CdZnS2 (P3m1) by PBE -> elastic constant C33 114.8 GPa, elastic constant C44 19.76 GPa, Poisson's ratio (Hill average) 0.330, longitudinal speed of sound in a polycrystal 4.538 km/s, transverse speed of sound in a polycrystal 2.287 km/s, elastic Debye temperature 268.6 K